{"compound": "TiWN₂", "space_group": "P3m1, trigonal", "system": "(112̄0) surface, 6.1 Å thick", "method": "HSEsol", "work function [eV]": 3.79}
{"compound": "BaCa", "space_group": "P4/nmm, tetragonal", "system": "(100) surface, 7.0 Å thick", "method": "r2SCAN+SOC", "work function [eV]": 2.50}
{"compound": "Zr₂Co₂Sn", "space_group": "Cmmm, orthorhombic", "system": "(110) surface, 3.7 Å thick", "method": "LDA", "work function [eV]": 3.59}
{"compound": "Hf₃ZrC₂N₂", "space_group": "R3m, rhombohedral", "system": "(112̄0) surface, 6.5 Å thick", "method": "HSE06", "work function [eV]": 3.16}
{"compound": "Sc₇Co₂Se₂", "space_group": "Imm2, orthorhombic", "system": "(010) surface, 13.8 Å thick", "method": "HSE06", "work function [eV]": 3.66}
{"compound": "CaPd₄In₂", "system": "(100) thin film, slab thickness of about 8 Å, surface indexed in the ordered cell", "method": "LDA", "work function [eV]": 4.41}
{"compound": "CsCl-type DyCd", "system": "(110) surface, 5.3 Å thick", "method": "PBEsol", "work function [eV]": 3.34}
{"compound": "SrMgAuAg", "space_group": "R3m", "system": "(11-20) surface, 7.0 Å film", "method": "r2SCAN+SOC", "work function [eV]": 3.43}
{"compound": "Sr₂Mg₆Sn₃", "space_group": "P6̄2m, hexagonal", "system": "(101̄0) surface, 22.4 Å thick", "method": "vdW-DF2", "work function [eV]": 3.63}
{"compound": "AuCoS2", "space_group": "R-3m", "system": "(10-10) surface, 5.7 Å film", "method": "TASK", "work function [eV]": 5.06}
{"compound": "SrCaGa₂", "system": "(010) thin film, ~8 Å thick, indexed on the ordered crystal's axes, outermost Ca replaced by Mg", "method": "HSE06", "work function [eV]": 3.12}
{"compound": "Mg2ZnSi", "space_group": "Amm2", "system": "(010) surface, 5.8 Å film", "method": "MS-PBEl", "work function [eV]": 4.03}
{"compound": "Mg₂Ga", "space_group": "P6̄2m, hexagonal", "system": "(101̄0) surface, 18.7 Å thick", "method": "vdW-DF2", "work function [eV]": 3.77}
{"compound": "Ta₃Nb₂C₅", "space_group": "Immm, orthorhombic", "system": "(001) surface, 15.7 Å thick", "method": "r2SCAN", "work function [eV]": 4.02}
{"compound": "Cs₄PtO₄", "space_group": "I4/m, tetragonal", "system": "(001) surface, 8.8 Å thick", "method": "PBEsol", "work function [eV]": 2.42}
{"compound": "V3Mo", "system": "(100) film, about 9 Å thick ({100} on the underlying cubic axes), with Ta for the outermost V", "method": "HSE06", "work function [eV]": 4.35}
{"compound": "Hf₃ZrBi₂As₂", "space_group": "P3m1, trigonal", "system": "(112̄0) surface, 5.9 Å thick", "method": "WC", "work function [eV]": 3.96}
{"compound": "FeAlGe", "space_group": "P4/nmm, tetragonal", "system": "(001) surface, 21.9 Å thick", "method": "rev-vdW-DF2", "work function [eV]": 4.23}
{"compound": "YRh₂B₂C", "space_group": "I4/mmm, tetragonal", "system": "(100) surface, 5.6 Å thick", "method": "PBEsol", "work function [eV]": 4.34}
{"compound": "Hf₂AsP", "space_group": "P6₃/mmc, hexagonal", "system": "(112̄0) surface, 3.7 Å thick", "method": "LDA", "work function [eV]": 4.87}
{"compound": "Zr2In", "space_group": "C2/m", "system": "(001) surface, 6.9 Å film", "method": "r2SCAN+rVV10", "work function [eV]": 3.69}
{"compound": "ScZr4In", "space_group": "Cmmm", "system": "(010) surface, 21.2 Å film", "method": "HSE06", "work function [eV]": 3.82}
{"compound": "AuSb", "space_group": "Pnma, orthorhombic", "system": "(010) surface, 7.6 Å thick", "method": "MS-PBEl", "work function [eV]": 4.47}
{"compound": "In₂Sn₇", "space_group": "P3̄1m, trigonal", "system": "(101̄0) surface, 4.9 Å thick", "method": "r2SCAN", "remark": "doubtful: the cells may differ in a second way, such as a distortion that only some of them made, so their differences needn't come from the stated change", "work function [eV]": 4.21}